{"compound": "Mg2Sc3CrS8", "space_group": "R-3m", "system": "(02-21) surface", "method": "r²SCAN", "surface energy [J/m2]": 0.85}
{"compound": "MnFe7", "space_group": "I4/mmm", "system": "(110) surface", "method": "r²SCAN", "surface energy [J/m2]": 2.12}
{"compound": "Sc2WO6", "space_group": "P4_2/mnm", "system": "(110) surface", "method": "r²SCAN", "surface energy [J/m2]": 0.94}
{"compound": "CaRh3B2", "space_group": "P6/mmm", "system": "(10-10) surface", "method": "r²SCAN", "surface energy [J/m2]": 1.92}
{"compound": "Be2GeSiN4", "space_group": "I-4", "system": "(100) surface", "method": "r²SCAN", "surface energy [J/m2]": 3.80}
{"compound": "ScPt2B", "space_group": "P6_222", "system": "(11-23) surface", "method": "r²SCAN", "surface energy [J/m2]": 2.02}
{"compound": "Ti3NiO", "space_group": "Cmcm", "system": "(011) surface, NM calculation", "method": "GGA-PBEsol", "surface energy [J/m2]": 2.36}
{"compound": "antiperovskite Na3OCl", "system": "(310) surface", "method": "r²SCAN", "surface energy [J/m2]": 0.55}
{"compound": "Li2SrSiS4", "space_group": "I-42m", "system": "(110) surface", "method": "r²SCAN", "surface energy [J/m2]": 0.57}
{"compound": "Y2Cl3", "space_group": "C2/m", "system": "(20-1) surface", "method": "r²SCAN", "surface energy [J/m2]": 0.07}
{"compound": "Ag2I3Br", "space_group": "P-1", "system": "(13-1) surface", "method": "r²SCAN+rVV10", "surface energy [J/m2]": 0.26}
{"compound": "Cs2PBr5", "space_group": "I4mm", "system": "(112) surface", "method": "r²SCAN", "surface energy [J/m2]": 0.11}
{"compound": "V2Mn4Al3", "space_group": "P-3m1", "system": "(10-10) surface", "method": "r²SCAN", "surface energy [J/m2]": 2.04}
{"compound": "PbPo", "space_group": "Fm-3m", "system": "(211) surface", "method": "r²SCAN+rVV10", "surface energy [J/m2]": 0.45}
{"compound": "SrNi4O8", "space_group": "R-3m", "system": "(0001) surface", "method": "r²SCAN", "surface energy [J/m2]": 0.83}
{"compound": "CaW3O9", "space_group": "P2_1/m", "system": "(20-3) surface", "method": "r²SCAN", "surface energy [J/m2]": 1.07}
{"compound": "CaPtGe2", "space_group": "Immm", "system": "(103) surface", "method": "r²SCAN", "surface energy [J/m2]": 0.87}
{"compound": "Cu2CdSiTeS3", "space_group": "Pmn2_1", "system": "(010) surface", "method": "r²SCAN", "surface energy [J/m2]": 0.26}
{"compound": "GdBi3Fe4O12", "space_group": "Pm", "system": "(010) surface", "method": "r²SCAN+U", "remark": "may be polar", "surface energy [J/m2]": 1.11}
{"compound": "half-Heusler ScAuSn", "space_group": "F-43m", "system": "(100) surface", "method": "r²SCAN", "surface energy [J/m2]": 1.34}
{"compound": "Ra2GaSbS5", "space_group": "Pnma", "system": "(100) surface", "method": "r²SCAN+rVV10", "surface energy [J/m2]": 0.48}
{"compound": "PbZrO4", "space_group": "I4_1/a", "system": "(112) surface", "method": "r²SCAN", "surface energy [J/m2]": 1.08}
{"compound": "Rb2NaInF6", "space_group": "Fm-3m", "system": "(210) surface", "method": "r²SCAN", "surface energy [J/m2]": 0.50}
{"compound": "MnFeB", "space_group": "C2/m", "system": "(1-11) surface", "method": "r²SCAN", "surface energy [J/m2]": 2.72}
{"compound": "Cs3NaPb4", "space_group": "Cmcm", "system": "(110) surface", "method": "r²SCAN", "surface energy [J/m2]": 0.18}
{"compound": "CsMgI3", "space_group": "P6_3/mmc", "system": "(21-30) surface", "method": "r²SCAN", "remark": "perhaps lowered by a distortion", "surface energy [J/m2]": 0.11}
{"compound": "Na2Ti2O5", "space_group": "C2/m", "system": "(001) surface", "method": "r²SCAN", "surface energy [J/m2]": 0.45}
{"compound": "Sr2H3I", "space_group": "P-3m1", "system": "(0001) surface", "method": "r²SCAN", "surface energy [J/m2]": 0.40}
{"compound": "Li2BaGa2Ge2", "space_group": "R-3m", "system": "(10-14) surface", "method": "r²SCAN", "surface energy [J/m2]": 0.58}
{"compound": "HfTi5N5", "space_group": "Cm", "system": "(131) surface", "method": "r²SCAN", "surface energy [J/m2]": 1.64}
{"compound": "MgP4", "space_group": "P2_1/c", "system": "(10-2) surface", "method": "r²SCAN", "surface energy [J/m2]": 0.90}
{"compound": "La2TiN3", "space_group": "C2/c", "system": "(10-1) surface", "method": "r²SCAN", "surface energy [J/m2]": 1.03}